At the HSE06 level, Al5Ni2IrRu2 (P4mm) shows a calculated band gap Eg of 0.0 eV.

According to r²SCAN, HfCdAs2 (R-3m) has a mean atomic volume of 22 Å³/atom.

At the MACE-MPA-0 (machine-learned potential) level, Pb2RbCsBr6 (Pmn21) shows a shear modulus (VRH average) of 5.22 GPa, a Hill-averaged Young's modulus of 13.61 GPa, a highest Gamma-point phonon wavenumber of the calculated cell of 158.2 cm⁻¹, an energy of mixing ΔE_mix (reference states: CsPbBr3 and RbPbBr3, both in space group Pnma) of 0.608 meV/atom, an isotropic Poisson ratio (VRH) of 0.303 and a speed of sound (longitudinal, polycrystalline) of 1.992 km s⁻¹.

At the LDA level, SrCaGaSbO6 (I-4) (remark: doubtful: it includes the strain energy of another functional's geometry) shows a heat of formation of -2.6 eV atom⁻¹.

According to PET-OMat-S (machine-learned potential), CoIr3 (Pm-3m) has a mean atomic volume of 14 Å³/atom.

At the MACE-MPA-0 (machine-learned potential) level, Zn2SbTe (Amm2) shows a shear modulus (VRH average) of 14.62 GPa, a Hill-averaged Young's modulus of 38.43 GPa, an isotropic Poisson ratio (VRH) of 0.315, a speed of sound (longitudinal, polycrystalline) of 2.858 km s⁻¹, a polycrystalline transverse sound velocity of 1.486 km s⁻¹ and a θD^el of 172.0 K.

According to PET-MAD-S 1.6+D3(BJ) (machine-learned potential), orthorhombic Sb2S3 has a lowest zone-centre optic mode frequency (negative when imaginary) of 26.69 cm⁻¹.

According to HSE06+BSE, Rb3ClBr2 (P-3m1) (at 0.5 GPa) has an Eb (lowest direct exciton) of 0.926 eV, a lowest dipole-allowed exciton energy of 4.730 eV and a real part of the complex refractive index at 589 nm with excitonic effects of 1.761.

According to HSE06, YSi2NbO8 (I-4) has a calculated band gap Eg of 4.2 eV.

At the TM level, ZnPt2Rh (I-4m2) shows an electronic density of states near the Fermi level (within about 0.2 eV) of 1.235 states/eV per atom and a mean Fermi velocity ⟨vF⟩ of 2.136 10⁵ m/s.

According to r²SCAN, ScHfN2 (R-3m) has a crystal density of 9.104 g/cm³, an average nearest-neighbor distance of 2.248 Å, a lattice parameter a of 3.188 Å, a c-axis length of 15.63 Å and a minimum pair distance r_min around Sc sites of 2.270 Å.

At the PET-OMat-S (machine-learned potential) level, TbMnCoSi2 (I-4m2) shows a mean atomic volume of 15 Å³/atom.

According to GGA-PBEsol, Sn2NbZrSb2 (P4mm) (lattice fixed to that of ZrNbGe2Sb2) has an electronic density of states near the Fermi level (within about 0.2 eV) of 0.290 states/eV per atom.

According to WC, AlScZnSe3Te (P1) has a conduction-band effective mass of 0.57 m0.

At the revTPSS level, AuPt2Hf3 (P4/mmm) shows an electronic density of states near the Fermi level (within about 0.2 eV) of 0.842 states/eV per atom.

According to HSE06, Al2InN3 (Cc) has a calculated band gap Eg of 3.2 eV.

At the DD-r2SCANH+SOC level, Y2KF7 (Cmmm) shows a calculated minimum direct energy gap of 12.21 eV.

At the HSE06 level, MgZn2F6 (P-31m) (at 12 GPa) shows a calculated band gap Eg of 7.3 eV.

According to r2SCAN+SOC, Hg3Sc6CdMg2 (Cmmm) has an electronic density of states near the Fermi level (within about 0.4 eV) of 0.870 states/eV per atom.

According to SevenNet-0 (machine-learned potential), SnZnNb4C2 (P-6m2) has a heat of formation of -0.4 eV atom⁻¹.

According to SCAN, TaAu (P4/nmm) (4 + 4 superlattice) has a mean atomic volume of 17 Å³/atom.

According to MACE-MPA-0 (machine-learned potential), Ga3B4P7 (I-4m2) (under biaxial strain of -3% in the (100) plane, other dimensions fixed) has a lowest zone-centre optic mode frequency (negative when imaginary) of 72.31 cm⁻¹.

At the HISS+SOC level, La3CdAl3Ge2 (P-62m) shows a calculated band gap Eg of 0.0 eV.

According to r2SCAN0, MgV2S6 (C2/m) has a calculated band gap Eg of 2.3 eV.